Calculated properties

Crystal; System; Functional; Remark; ICOHP_avg,before of retained Rh–Rh back bonds for surface Rh that ends up bonded to 1 added F [eV]; ICOHP_avg,after of retained Rh–Rh back bonds for surface Rh coordinated by 1 added F [eV]
F/Rh(111) with 12.1 F atoms nm⁻² adsorbed on the originally clean surface; A = 0.75 nm² per surface cell; r2SCAN+rVV10; "a rebuilt layer, which a real surface needn't reach; from a provisional projection; r2SCAN+rVV10's magnetism here may be an artefact"; -1.27; -1.23